First-principles data

compound & case & method & remark & result \\
\hline
amorphous In-Ga-Zn oxide (In:Ga:Zn = 1:2:1) & Ga atom (bonded to 4 O; 3.84 Å from the defect) at an O vacancy (charge 0; the missing O was bonded to 1 In and 2 Ga; nearest metals Ga at 1.5 Å, Ga at 1.8 Å, In at 2.9 Å, In at 2.9 Å and Zn at 3.2 Å) & LAK on r2SCAN geometries & such values missed their lab check; a learned potential made the glass & quadrupole coupling C_Q of ⁷¹Ga 30.5 MHz \\
CH$_{3}$CHOH adsorbed on the (0001) face of ruthenium after preadsorption of 1.9 C5H4CH3 groups per nm² & surface cell area 1.59 nm² & RPBE//rev-vdW-DF2 & the same calculation in rev-vdW-DF2 missed its lab check on clean surfaces & formation energy (against CH4(g), H2O(g) and H2(g)) 2.73 eV \\
reaction AlH2(N(CH3)2)* → AlH2* + N(CH3)2* on Al/Cu-terminated θ-CuAl2(101) & - & r2SCAN+rVV10//rev-vdW-DF2 & this method puts whole depositions too far uphill & reaction energy (each species adsorbed separately) 0.39 eV \\
β-Si3N4(0001) with 6.0 NH2 and 6.0 NH per nm² & band of the C-C stretch of CH bonded to two C (mixed with the bend of CH bonded to two C; the 2nd highest in wavenumber of 3 such; one mode per cell) at the reacting site after the step N-H* + SiPh(OMe)3 → N-SiPh(OMe)2* + MeOH, 1.5 nm² cell & PBEsol & not checked against measurements; the product may have lower forms & infrared intensity (per cell, field normal to the surface) 0.8 km/mol \\
Mg diffusion along the coincidence interface of Cu(111) with two sheets of graphene & cell matching 12:13, misorientation 16.1°, strain on graphene -1.5%/-1.5% & r2SCAN+rVV10 & the same calculation in r2SCAN missed its lab check; an idealized interface & energy of the substitutional Mg above the most stable state of Mg there 0.00 eV; energy of the pair of substitutional Mg and a vacancy on Cu sites above the most stable state of Mg there 0.81 eV; energy of the Mg interstitial or interstitialcy above the most stable state of Mg there 0.74 eV \\
amorphous In-Zn oxide (In:Zn = 5:1) & In atom (bonded to 6 O at 2.13 to 2.25 Å), defect-free, quenched sample 5 & LAK on r2SCAN geometries & such values missed their lab check, which had only other elements; a learned potential made the glass & quadrupole coupling C_Q of ¹¹⁵In -97 MHz \\
W atom dissolved interstitially in amorphous LaAlO$_{3}$ & charge q = +2, E$_{F}$ − E$_{VBM}$ = E$_{g}$/2, mean of the per-cell minimum-energy sites & DD-PBE0 on r2SCAN geometries & not checked against measurements; a learned potential made the glass & solution energy (against a free W atom) -5.21 eV \\
solid Al(hmds)2(C7H13N)H (C7H13N has SMILES C1CN2CCC1CC2) & molecular crystal, P$\bar{1}$ symmetry, primitive-cell Z = 2, hypothetical structure with the Ga analogue as template & rev-vdW-DF2 & this method missed its lab check on differences between like compounds; probably too high, as the crystal has no thermal expansion or disorder & sublimation entropy at 298 K and 1 bar 229 J/(mol K) \\
hydroxylated w-ZnO(10$\bar{1}$0), 3.0 OH_t + 3.0 OH_b + 3.0 H$_{2}$O per nm² & surface O atom (bonded to Zn, and to Si of the adsorbate; accepting 2 H bonds from O; 0.1 Å above the adsorbate-free surface's top heavy atom) beside the adsorbed product of the step O-H* + SiMe3(NMe2) → O-SiMe3* + HNMe2, at a coverage of 0.75/nm² & r2SCAN ΔSCF on r2SCAN+rVV10 geometries & its lab check passed, but had no case like this; the product may have lower forms & core-level O 1s binding energy (from the vacuum level of the adsorbate-free surface, calibrated to one measured line) 535.11 eV; core-level O 1s binding-energy shift (relative to the substrate's own line) 0.15 eV; initial-state part of the O 1s shift (relative to the substrate's own line) -0.66 eV; final-state (screening) part of the O 1s shift (relative to the substrate's own line) 0.81 eV \\
tetragonal (P4mm) BaTiO$_{3}$(001) sandwiched between short-circuited Pt(001) electrodes & 17 cation planes thick, ending in BaO, fcc Pt strained to fit the film, abrupt single-domain model, with Sr in place of all the outermost cations at its top interface, at the bottom electrode & TASK on r2SCAN+rVV10 geometries & the same calculation in r2SCAN+rVV10 missed its lab check; includes any change in the interface's bonding & change in the electron barrier on polarization switching (pointing away from the electrode minus toward it) -0.55 eV \\
aqueous oxidation of the Si-H bond of Si(OH)-H on an edge of a ten-atom cage cut from silicon and capped with H, as on a (100) face (a cluster model of silicon) by ClO⁻ & 3 additional explicit water molecules, 1 M etchant, stepwise oxidation & LC-ωPBE-D3(BJ)/SMD//B3LYP-D4 & this method missed its lab check; the change with temperature is unreliable; only the oxidant's O transfer was searched, and its Cl transfer may be much faster & log10 of the Eyring rate per bond in s⁻¹ (80 °C, 1 mol/L of etchant) -2.3 \\
hydroxylated ($\bar{1}$11) face of monoclinic-phase HfO$_{2}$ with singly coordinated OH at 2.3 nm⁻² and bridging OH at 2.3 nm⁻² & band of the antisymmetric C-H stretch of CH2 bonded to C and Si (mixed with the antisymmetric C-H stretch of CH2 bonded to two C; one mode per cell) at the reacting site after the step O-H* + Si(nPr)Cl3 → O-Si(nPr)Cl2* + HCl, cell area 1.3 nm² & PBEsol & such values missed their lab check in r2SCAN+rVV10; the product may have lower forms & harmonic wavenumber 2995 cm-1 \\